First-principles data

Crystal & System & Functional & Remark & Core-level Al 2p3/2 binding energy (from the vacuum level, calibrated to one measured line) [eV] \\
\hline
bare (0001) surface of α-Al₂O₃ & surface Al atom (bonded to 6 O; 1.3 Å below the surface's top heavy atom; one of 7 alike) & r2SCAN ΔSCF on r2SCAN+rVV10 geometries & its calibration, in a metal, may not carry over & 78.65 \\